{"compound": "ScAl3", "space_group": "Pm-3m", "system": "complex of the Sc vacancy and the N interstitial (V_Sc–N_i)", "method": "r2SCAN + defect scattering theory", "remark": "not checked against measurements", "residual resistivity in the dilute limit [μΩ cm per at.%]": 24.2}
{"compound": "TiAl3", "space_group": "I4/mmm", "system": "complex of the Ti vacancy and the O interstitial (V_Ti–O_i), Al3Ti-type structure", "method": "LAK + defect scattering theory", "remark": "not checked against measurements", "residual resistivity in the dilute limit (averaged over directions) [μΩ cm per at.%]": 39.2}